{"formula": "monoclinic Mg2GaAl3O8", "sg": "Cm", "xc": "PBEsol", "electron effective mass [electron masses]": 0.33}
{"formula": "tetragonal Rb6BiAs", "sg": "P4/mmm", "case": "P = 3 GPa", "xc": "PBE+D3", "theoretical band gap [eV]": 0.62}
{"formula": "3C-AlN", "case": "+2% (111) biaxial strain, out-of-plane dimension fixed", "xc": "PBE", "lowest optical phonon at the zone centre (negative if imaginary) [cm⁻¹]": 593.0, "mean electronic relative permittivity": 4.725, "long-wavelength refractive index (mean over directions)": 2.174, "birefringence (extraordinary less ordinary index)": -0.017, "measured": "unstrained AlN (wurtzite, P63mc): refractive index = 2.15 (300 K, infrared); unstrained AlN (zinc blende, F-43m): electronic permittivity = 4.2"}
{"formula": "hexagonal WMoS2Se2", "sg": "P-6m2", "xc": "GFN1-xTB (tight binding)", "hole mass (harmonic mean over directions) [m_e]": 1.050, "shear modulus (Hill average) [GPa]": 29.79, "Young's modulus (Hill average) [GPa]": 75.46, "elastic constant C11 [GPa]": 166.6, "elastic constant C12 [GPa]": 31.88}